Sr6YCr(BO3)6 (space group R-3) was studied in DFT-HSE06, where its sizes of the largest moments within atomic spheres (Cr) equals 2.47 μB.
FeMg₆NiO₈ (space group No. 47) was studied in r2SCAN+U, where its magnetic moment equals 0.00 μB per atom.
Ba4SrS5 (space group Immm) was studied in r2SCAN+rVV10, where its electrons per atom (filled shells, Ba 5p) equals 6.0, its band centre from the valence band top (filled shells, Ba 5p) equals -11.49 eV, its electrons per atom (filled shells, S 3p) equals 5.5 and its band centre from the valence band top (filled shells, S 3p) equals -0.81 eV.
Within DFT-r2SCAN, elemental tin (space group No. 191) is found to have an interband ε2 (0.5 eV) of 9.2, an interband ε2 (0.75 eV) of 5.3, an interband ε2 (1 eV) of 5.9, an interband ε2 (1.25 eV) of 24, an interband ε2 (1.5 eV) of 66 and an interband ε2 (2 eV) of 36.
Ca₄Ga₃Ir (space group No. 25) was studied in DFT-r2SCAN, where its absorption of a small sphere in water (400 to 700 nm) equals 25 μm²/μm³ and its absorption of a small sphere in water (700 to 1350 nm) equals 7.5 μm²/μm³.
Within DFT-r2SCAN, As₂Ba₂O₉Te (space group No. 2) is found to have a mean Bader charge (Ba) of 1.69 e, a mean Bader charge (As) of 2.78 e, a mean Bader charge (Te) of 2.45 e and a mean Bader charge (O) of -1.27 e.
Within r2SCAN+rVV10, C₁₄H₁₀FNOS (space group No. 2) is found to have a mean Bader charge (C) of 0.16 e, a mean Bader charge (H) of 0.07 e, a mean Bader charge (O) of -1.16 e, a mean Bader charge (N) of -1.27 e, a mean Bader charge (S) of 0.22 e and a mean Bader charge (F) of -0.70 e.
Ce2TcNi3Si4 (space group P-4m2) was studied in DFT-r2SCAN, where its electrons per atom (filled shells, Ni 3d) equals 8.8, its band centre from the Fermi level (filled shells, Ni 3d) equals -2.38 eV, its electrons per atom (filled shells, Si 3p) equals 2.8 and its band centre from the Fermi level (filled shells, Si 3p) equals -3.34 eV.
TaNi9Si2 (space group P4/mmm) was studied in DFT-r2SCAN, where its field gradient Vzz (Ta) equals 5.66 ×10²¹ V/m², its field gradient's asymmetry (Ta) equals 0.00, its quadrupole coupling size (Ta) equals 434 MHz, its highest NQR line (Ta) equals 92.9 MHz, its field gradient Vzz (Si) equals 0.17 ×10²¹ V/m² and its field gradient's asymmetry (Si) equals 0.00.
Within DFT-r2SCAN, As₂Co₂Pr (space group No. 139) is found to have an electrons per atom (filled shells, Pr 5d) of 2.4, a band centre from the Fermi level (filled shells, Pr 5d) of -2.95 eV, an electrons per atom (filled shells, Co 3d) of 8.0, a band centre from the Fermi level (filled shells, Co 3d) of -2.02 eV, an electrons per atom (filled shells, As 4s) of 1.6 and a band centre from the Fermi level (filled shells, As 4s) of -12.20 eV.
Br₈K₅Rb₃ (space group No. 166) was studied in r2SCAN+rVV10, where its volume equals 36.9 Å³ per atom.
Within DFT-r2SCAN, AuCaYZn (space group No. 216) is found to have a volume of 23.0 Å³ per atom.
Within DFT-r2SCAN, FeNiSb₄ (space group No. 10) is found to have a field gradient Vzz (Fe) of -7.74 ×10²¹ V/m², a field gradient's asymmetry (Fe) of 0.74, a field gradient Vzz (Ni) of -2.15 ×10²¹ V/m², a field gradient's asymmetry (Ni) of 0.42, a quadrupole coupling size (Ni) of 8.41 MHz and a highest NQR line (Ni) of 4.32 MHz.
KTl2HoCl6 (space group R-3) was studied in r2SCAN+rVV10, where its mean Bader basin volume (K) equals 21.0 Å³, its mean Bader basin volume (Tl) equals 35.1 Å³, its mean Bader basin volume (Ho) equals 14.4 Å³ and its mean Bader basin volume (Cl) equals 34.0 Å³.
Within DFT-r2SCAN, Ge₃Rh₄Sb (space group No. 6) is found to have an electrons per atom (filled shells, Rh 4d) of 8.4, a band centre from the Fermi level (filled shells, Rh 4d) of -2.67 eV, an electrons per atom (filled shells, Ge 4s) of 1.4, a band centre from the Fermi level (filled shells, Ge 4s) of -8.88 eV, an electrons per atom (filled shells, Ge 4p) of 2.6 and a band centre from the Fermi level (filled shells, Ge 4p) of -3.60 eV.
Nb2BeB (space group Amm2) was studied in DFT-r2SCAN, where its interband ε2 (3 eV) equals 15 and its interband ε2 (5 eV) equals 17.
Within r2SCAN+rVV10, BiSb₃Te₄Y₈ (space group No. 166) (remark: metallic, and in good metals electrons carry most of the heat) is found to have a bulk over shear modulus of 1.71, a longitudinal sound speed of 4.29 km/s, a transverse sound speed of 2.46 km/s, a mean sound speed of 2.73 km/s, a Debye temperature of 263 K and a minimum lattice thermal conductivity of 0.54 W/(m K).
As₄EuMg₅ (space group No. 164) was studied in DFT-r2SCAN, where its states at the Fermi level equals 0.068 per eV per atom.
Within DFT-r2SCAN, BeCl₆Li₄ (space group No. 9) is found to have an electron mass (at 7° from [10−1]) of 0.52 m_e and an electron mass (across that direction) of 0.53 m_e.
Within DFT-r2SCAN, GeRhTa (space group No. 216) is found to have an electron effective mass of 0.29 electron masses.
Within DFT-r2SCAN, Ca4CuAu3 (space group Pmm2) is found to have a theoretical band gap of 0.00 eV.
Within r2SCAN+U, F₆MgNiRb₂ (space group No. 123) is found to have a formation energy of -3.10 eV per atom.
Within DFT-r2SCAN, IrSiTb (space group No. 62) is found to have a mean Bader charge (Tb) of 1.57 e, a mean Bader charge (Ir) of -1.69 e and a mean Bader charge (Si) of 0.12 e.
B₂La₃Pd₇ (space group No. 166) was studied in DFT-r2SCAN, where its mean Bader basin volume (La) equals 21.0 Å³, its mean Bader basin volume (Pd) equals 18.5 Å³ and its mean Bader basin volume (B) equals 7.7 Å³.
AlCu₂LaSn (space group No. 129) was studied in DFT-r2SCAN, where its permittivity at 633 nm (ε1) equals -0.16 and its permittivity at 633 nm (ε2) equals 14.
Within DFT-r2SCAN, CrNiPd₁₄ (space group No. 38) is found to have a magnetic moment of 0.08 μB per atom.
Pt₆RhW₂ (space group No. 12) was studied in DFT-r2SCAN, where its resistivity times mean free path along worst axis equals 18.4 ×10⁻¹⁶ Ω m².
Cl₆LiNa₂U (space group No. 146) was studied in r2SCAN+U, where its energy above hull equals 49 meV/atom and its density equals 3.25 g/cm³.
PdZnAl4 (space group I41/amd) was studied in DFT-r2SCAN, where its elastic constant (C11) equals 150 GPa, its elastic constant (C12) equals 75.4 GPa, its elastic constant (C13) equals 76.9 GPa, its elastic constant (C33) equals 150 GPa, its elastic constant (C44) equals 59.1 GPa and its elastic constant (C66) equals 60.4 GPa.
Y4NiAl (space group F-43m) was studied in DFT-r2SCAN, where its absorption of a small sphere in water (400 to 700 nm) equals 16 μm²/μm³ and its absorption of a small sphere in water (700 to 1350 nm) equals 5.8 μm²/μm³.
Within r2SCAN shifted to the HSE06 gap, As₂BaO₈Pt (space group No. 147) is found to have an onset of direct absorption at 1 per μm of 4.46 eV, a theoretical onset above band gap of 0.19 eV, an onset of direct absorption at 10 per μm of 4.67 eV, a direct absorption at 589 nm of 0.00 per μm and an efficiency of an ideal solar cell 0.5 μm thick by direct absorption of 0.0 %.
AlB₄Lu (space group No. 65) was studied in DFT-r2SCAN, where its interband ε2 (3 eV) equals 10 and its interband ε2 (5 eV) equals 10.